Calculated properties

[HSE06 on r2SCAN+rVV10 geometries] free-standing (011) slab of polar orthorhombic (Pca21) Hf₀.₅Zr₀.₅O₂ with 8 cation layers, polar axis c, Hf and Zr in alternate planes, at -3% biaxial strain, bare (remark: not checked against measurements; it may have no barrier to the lower form; only metastable; the k-mesh can miss a band edge): ionization energy (IE) of the surface toward which the polarization points = 5.59 eV, ionization energy (IE) at the face with negative polarization charge = 7.23 eV, electron affinity of the positive polar surface = 2.83 eV, Eea (negatively polarised face) = 4.47 eV, calculated Eg (counting any surface states) = 2.76 eV
[r2SCAN+rVV10] free-standing (001) slab of monoclinic (P21/c) ZrO₂ with 6 cation layers, with 3 H2O taken up on each face per 27 Å² cell (remark: not checked against measurements; sensitive to the arrangement of H; the k-mesh can miss a band edge): average ionization potential of the two surfaces = 6.21 eV, Eea averaged over the two sides = 1.88 eV